Computed values

Calculations on V_As near the interface of coherently strained In$_{0.5}$Ga$_{0.5}$P on GaAs(001) (2.1 Å from interface 1 on the GaAs side, site with 4 Ga neighbors) with HSE06 (remark: one site in one model; a metastable level; the defect moves or rebonds away from this site; includes a wider rearrangement of the stack; not converged with the cell's size; this method missed its lab check) yield an optical (vertical) defect level for charge -2 → -3, referenced to the valence band edge of GaAs of 1.28 eV, a structural relaxation energy after vertical charging, q = -2 to q = -3 of 0.49 eV, an optical (vertical) defect level for charge -3 → -2, referenced to the valence band edge of GaAs of 0.58 eV, a structural relaxation energy after vertical charging, q = -3 to q = -2 of 0.21 eV and a ΔQ (-2/-3) of 8.3 amu^½ Å.

With HSE06, we obtain for a regular As-As bond near the Al$_2$O$_3$/As-terminated GaAs(001) interface (1.5 Å into the GaAs from interface 2, the lower As-terminated (001) face of GaAs against Al2O3, at a site bonded to 1 Al + 1 As + 2 Ga) (remark: one site in one model; one charge is only metastable; a lower state of another sort isn't counted; a charge may be bound only by the small cell; this method missed its lab check) an optical (vertical) defect level for charge -1 → 0, referenced to the valence band edge of GaAs of 0.90 eV, a structural relaxation energy after vertical charging, q = -1 to q = 0 of 0.37 eV and a ΔQ (0/-1) of 3.9 amu^½ Å.